DFT results

crystal, space group, system, functional, remark, result, measured
triclinic ordered Hf₃Te₀.₇₅S₀.₂₅, P1, +3.6% biaxial strain in the (001) plane, GGA-PBEsol, -, average DOS within approximately ±0.4 eV of the Fermi level 0.710 states/eV per atom; strain energy per atom 35.61 meV atom⁻¹; ⟨σ∥⟩ (tension positive) 7.149 GPa, -
rhombohedral intermetallic W₄Cr₉, R3̄m, "-2.4% biaxial strain in the (0001) plane, other dimensions held", GGA-PBEsol, -, average DOS within approximately ±0.4 eV of the Fermi level 1.065 states/eV per atom; strain energy per atom 33.04 meV atom⁻¹; ⟨σ∥⟩ (tension positive) -18.41 GPa, -
AuCu3-type PuAl₃, -, -, PBEsol+SOC, -, average DOS within approximately ±0.4 eV of the Fermi level 1.084 states/eV per atom; largest atomic spin magnetic moment 4.688 Bohr magnetons; highest atom-resolved orbital moment mL in absolute value 1.929 Bohr magnetons, -
monoclinic La₄Y₂Si₃Se₃, C2/m, -, optB88-vdW, -, average DOS within approximately ±0.4 eV of the Fermi level 0.376 states/eV per atom, -
tetragonal intermetallic Ti₈Co₇Ir, I4/mmm, at 4 GPa, r²SCAN, -, average DOS within approximately ±0.4 eV of the Fermi level 0.650 states/eV per atom; spin polarisation of the electronic states near the Fermi level 65.49 %; largest atomic spin magnetic moment 1.455 Bohr magnetons, -
monoclinic intermetallic GaBi₅, C2/c, at 6 GPa, rev-vdW-DF2, -, average DOS within approximately ±0.4 eV of the Fermi level 0.516 states/eV per atom, -
triclinic zirconium niobium tantalum silicide Zr₃NbTa₆Si₈, P1, -, HSE, -, average DOS within approximately ±0.4 eV of the Fermi level 0.334 states/eV per atom, -
rhombohedral magnesium cadmium cobalt oxide Mg₂CdCo₄O₇, R3m, -, r²SCAN, "doubtful: the average over energy may be far from the value at the Fermi level itself, and can even change the other way", average DOS within approximately ±0.4 eV of the Fermi level 0.506 states/eV per atom; spin polarisation of the electronic states near the Fermi level -73.79 %, -
trigonal Hf₄TiSe₅Te₅, P3m1, -, r2SCAN+rVV10, -, average DOS within approximately ±0.4 eV of the Fermi level 0.263 states/eV per atom, -
tetragonal calcium tin zinc oxide CaSn₂Zn₃O₆, P4mm, -, SG4, -, average DOS within approximately ±0.4 eV of the Fermi level 0.040 states/eV per atom, -
B2 MnRh, -, -, r²SCAN, -, average DOS within approximately ±0.4 eV of the Fermi level 0.805 states/eV per atom; spin polarisation of the electronic states near the Fermi level 63.88 %; largest atomic spin magnetic moment 3.773 Bohr magnetons, "MnRh (tetragonal CuAu (L1_0) type, P4/mmm): ordered moment 2.3 μB (for Mn, 77 K, neutron diffraction)"
tetragonal intermetallic MnIr₃, I4/mmm, spins parallel, DFT-LDA, -, average DOS within approximately ±0.4 eV of the Fermi level 1.022 states/eV per atom; spin polarisation of the electronic states near the Fermi level 5.49 %; largest atomic spin magnetic moment 1.635 Bohr magnetons, -
tetragonal calcium lutetium platinum phosphide Ca₂LuPt₇P₃, I4̄m2, -, SG4, -, average DOS within approximately ±0.4 eV of the Fermi level 0.311 states/eV per atom, -
tetragonal intermetallic Ti₄Ag₃Au₅, I4mm, I4mm order with 60% unlike pairs, vdW-DF3-opt2, -, average DOS within approximately ±0.4 eV of the Fermi level 0.452 states/eV per atom, -
hexagonal hafnium nickel germanide HfNi₆Ge₆, P6/mmm, +0.75% biaxial strain in the (0001) plane, r²SCAN, -, average DOS within approximately ±0.4 eV of the Fermi level 0.549 states/eV per atom; strain energy per atom 1.388 meV atom⁻¹; ⟨σ∥⟩ (tension positive) 2.208 GPa, -
rhombohedral Ta₄MoSSe₉, R3m, "+2.4% biaxial strain in the (0001) plane, other dimensions held", rev-vdW-DF2, -, average DOS within approximately ±0.4 eV of the Fermi level 0.557 states/eV per atom, -
orthorhombic cobalt platinum nickel silicide CoPtNi₂Si₄, Fmm2, I4mm order with 100% unlike pairs, HISS, -, average DOS within approximately ±0.4 eV of the Fermi level 0.205 states/eV per atom, -
orthorhombic tantalum niobium rhenium selenide Ta₂NbReSe₈, Pmm2, -, rev-vdW-DF2, -, average DOS within approximately ±0.4 eV of the Fermi level 0.417 states/eV per atom, -
orthorhombic intermetallic Zr₆FeGa₅, Immm, -, r²SCAN, -, average DOS within approximately ±0.4 eV of the Fermi level 0.645 states/eV per atom; spin polarisation of the electronic states near the Fermi level 0.61 %; largest atomic spin magnetic moment 2.316 Bohr magnetons, -
rhombohedral titanium oxide Ti₃O, R32, at 6 GPa, GGA-PBEsol, -, average DOS within approximately ±0.4 eV of the Fermi level 0.696 states/eV per atom, -
monoclinic iron vanadium oxide Fe₂V₂O₇, C2/c, -, r²SCAN, -, average DOS within approximately ±0.4 eV of the Fermi level 0.376 states/eV per atom; spin polarisation of the electronic states near the Fermi level -99.86 %; largest atomic spin magnetic moment 3.641 Bohr magnetons, -
hexagonal intermetallic La₂Pt₈NiPd, P6̄m2, -, GGA-PBEsol, -, average DOS within approximately ±0.4 eV of the Fermi level 0.734 states/eV per atom, -
cubic intermetallic CaLaLiIn, F4̄3m, -, HSE, -, average DOS within approximately ±0.4 eV of the Fermi level 0.474 states/eV per atom, -
MnRhAsO, Pmmn, spins up-down-up-down, r²SCAN, -, average DOS within approximately ±0.4 eV of the Fermi level 0.228 states/eV per atom; largest atomic spin magnetic moment 4.201 Bohr magnetons; energy difference ΔE with respect to the FM-initialised solution -60.29 meV per Mn atom, -